Calculated properties

Calculations on Si: the Si(001) surface with 2 P and 4 H added, structure f89a2c with PBEsol yield an E_rel (start = 0) of -1.92 eV.